First-principles data

1. TiCl4 adsorbed on Si-terminated C54-TiSi2(111) precovered with 8.8 CH3 per nm², 1.36 nm² cell: rev-vdW-DF2 (remark: the surface itself rearranges; an adsorbed state may be short-lived; may include a further rebuilding of the surface) longest Ti-Cl bond length within the adsorbate 2.22 Å
2. ordered Hf0.5Zr0.5O2 [Pc, no. 7], Ti–Al defect pair (TiHf–AlZr), polar orthorhombic phase, Hf and Zr in alternate (001) planes, charge 0, spin 1/2, about C1 symmetry, nucleus: Ti with 7 O at 1.89 to 2.60 Å, part of the defect, 3.21 Å from the atom with the most spin: HSE06 hybrid DFT (remark: transition-metal guests' couplings missed their lab check; a lower, rearranged state exists) isotropic ⁴⁷Ti hyperfine coupling a 0.26 MHz, axial ⁴⁷Ti hyperfine coupling b (A∥ = a + 2b) -0.15 MHz
3. homogeneous gas-phase silylation step TaI5 + SiHCl3 → Ta(SiCl3)I4 + HI: ωB97X-D3(BJ) Ta-I distance (reacting bond in the first reactant) 2.61 Å, Ta-I Mayer bond order (reacting bond in the first reactant) 1.26, Hirshfeld charge on the Ta in the first reactant 0.34 e, H-Si distance (reacting bond in the second reactant) 1.47 Å, H-Si Mayer bond order (reacting bond in the second reactant) 0.94
4. Y/Mo co-substituted Pca2₁ ZrO2 (Y on 6.25% of cation sites, Mo on 3.12% of cation sites), mechanically free, single Zr29Y2MoO64 SQS, monodomain, long axis as 1, polarization as 3, sign of P taken from the fluorite reference: HSE06 hybrid DFT (remark: not checked against measurements) elastic constant C11 279 GPa, elastic constant C22 365 GPa, elastic constant C33 372 GPa, elastic constant C23 115 GPa, elastic constant C13 76 GPa, elastic constant C12 98 GPa
5. iridium [Fm-3m, no. 225], decohesion at a (111) layer of vanadium atoms substituting for iridium, 3.91 V atoms/nm² (1 per 4 primitive surface cells), charge-neutral supercell, cleaved between atomic layers 2.22 Å apart: RPBE on rescaled r2SCAN geometries (remark: not checked against measurements; may be of another magnetic state) change in the rigid work of separation per V atom (from the pure crystal's) 0.69 eV, peak traction (in rigid separation, estimated at r2SCAN's peak opening) 39.0 GPa, relative change in the peak traction (from the pure crystal's, estimated at r2SCAN's peak opening) 4.5 %
6. F-covered bixbyite In2O3(111) with 3.4 F atoms per nm², ligand transfer F* + SiCl4 → Cl* + SiFCl3, which hands Cl to a top In atom (originally bonded to 3 O and 3 F), lateral cell area of 1.78 nm²: transition-state theory on r2SCAN+rVV10 (remark: this method missed its lab check on barriers; the reagent may bind far more strongly at the surface's O) log10 of the rate constant of crossing the barrier in s⁻¹ (from the adsorbed state, 150 °C) 2.4, log10 of the rate constant of crossing the barrier in s⁻¹ (from the adsorbed state, 250 °C) 4.2, log10 of the rate constant of crossing the barrier in s⁻¹ (from the adsorbed state, 350 °C) 5.3
7. interstitial Sr in amorphous SiBCN containing 8% H, q = +2, midgap Fermi level, mean over the most stable site in each supercell: r2SCAN meta-GGA (remark: not checked against measurements; the glass is a bond-switching model; the guest binds to a flaw of the glass in some cells; the glass settled further in some cells) solution energy (against bulk Sr) -1.74 eV, solution energy (against a free Sr atom) -3.57 eV
8. a-In–Ga–Zn–O with cation ratio In:Ga:Zn = 1:1:2, In atom (bonded to 5 O and 1 H; to 5 O without the defect; 1.95 Å from the defect) at an O vacancy holding one H (charge -1; as H on metal; the missing O was bonded to 2 In and 2 Zn; nearest metals Zn at 1.7 Å, Zn at 2.0 Å, In at 2.1 Å, In at 2.1 Å and In at 3.1 Å): LAK on r2SCAN geometries (remark: such values missed their lab check, which had only other elements; a learned potential made the glass; it may ionize in a larger cell; metals trap two of the electrons, and in HSE06 such forms are almost never as stable as charge +1; the sign means little, as η is near 1) quadrupole coupling C_Q of ¹¹⁵In -156 MHz
9. loss of NH3 from TaCl5(NH3) to give TaCl5 in the gas phase: CCSD(T)//ωB97X-D3(BJ) (remark: not checked against measurements) bond dissociation energy at 0 K 1.22 eV
10. HfB2 [P6/mmm], O trapped at a vacancy of B: r2SCAN+rVV10 on rescaled r2SCAN geometries (remark: not checked against measurements) log10 of the vacancies per host atom needed to trap half of the O (100 °C) -41.0, log10 of the vacancies per host atom needed to trap half of the O (400 °C) -23.1, log10 of the vacancies per host atom needed to trap half of the O (800 °C) -14.8
11. Mo [Im-3m], randomly placed Ar atoms on Mo sites, 6.0 per 100 lattice sites: LDA on PBEsol geometries density of states at the Fermi level 0.64 states/(eV atom)
12. Al3Ir [P6_3/mmc, no. 194]: RPBE on rescaled r2SCAN geometries (remark: not checked against measurements) bulk ballistic conductance per area at 300 K (along [0001]) 0.377 ×10¹⁵ S/m²